Computed values

- Mo native oxide (a-MoO3 model, OH density 4.1 nm⁻²) versus a-HfO2 (OH density 6.7 nm⁻²), initial uptake of tetrakis(dimethylamido)hafnium with no inhibitor, precursor supplied at 10 Pa: transition-state theory on HSE06-D3(BJ)//r²SCAN+rVV10 (no better than guessing on published processes) (remark: r2SCAN+rVV10 missed its lab check on sticking probabilities; first steps on ideal surfaces, not a film's selectivity; one patch of a glass that a learned potential made; this approach missed its lab check on selectivity; uptake on oxidised Mo may be too high) log10 of the uptake rate on oxidised Mo over that on HfO2 (150 °C) 0.0, log10 of the uptake rate on oxidised Mo over that on HfO2 (250 °C) 0.0, log10 of the uptake rate on oxidised Mo over that on HfO2 (350 °C) 0.0